Simulation summary

Within r²SCAN+rVV10, NH₂ on the unpassivated (111) face of bixbyite-phase In₂O₃ (0.56 intact molecules per nm²) (remark: a self-trapped state could be lower; the gap nearly closes, so it's sensitive to the cell and method; a bond of the surface opens) is found to have a shortest adsorbate–surface N–In distance of 2.26 Å, a shortest adsorbate–surface N–O distance of 1.43 Å and a maximum change in N–H bond length upon adsorption of -0.007 Å.
Ta(NtBu)(NEt2)3 adsorbed on bare InP(110) (0.51 intact molecules per nm²) was studied in r²SCAN+rVV10, where its shortest adsorbate–surface N–In distance equals 2.39 Å, its maximum change in Ta–N bond length upon adsorption equals 0.168 Å, its maximum change in C–N bond length upon adsorption equals 0.032 Å and its maximum change in C–H bond length upon adsorption equals -0.011 Å.